Computed values

Task: estimate the vdW-DF result for HfZr2SnO8 (space group P-42m).
Answer: me* 0.93 m₀